formula & case & theory & remark & barrier to hop into a neighbouring Zr vacancy [eV] \\
\hline
copper in place of an zirconium atom in amorphous Zr41Si11N48 & site-averaged & RPBE on r²SCAN geometries & not checked against measurements; a learned potential made the glass; other atoms move most in some hops; some hops don't start from their lowest state; only 2 sites gave a value; sites were chosen for an easy hop of the host's atom & 0.13 \\